Calculations on p-type conduction in HoPtBi intermetallic (F-43m, cubic) with r²SCAN + spin-orbit coupling (remark: The undoped crystal's own electrons and holes change the coefficient by 10 μV/K or more up to 10¹⁹ per cm³ at 300 K, up to 10²⁰ at 600 K and up to 10²⁰ at 900 K, and the second set's often at heavier doping and lower temperature too. Those values, of which some even have their sign reversed, hang on the overlap, and on giving electrons and holes the same relaxation time. In the DFT code and without spin-orbit coupling, HSE06 gives these bands no gap) yield a maximum S²σ/τ at 300 K of 1.8 ×10¹⁰ W/(m K² s), a maximum S²σ/τ at 600 K of 6.4 ×10¹⁰ W/(m K² s) and a maximum S²σ/τ at 900 K of 15 ×10¹⁰ W/(m K² s).
With r²SCAN+U, we obtain for spinel ZnFe2O4 (temp. 300 K) a median mean free path of heat-carrying phonons of 170 nm, a median vg of heat-carrying phonons of 3.6 km/s and a κ-weighted median phonon relaxation time of 46 ps.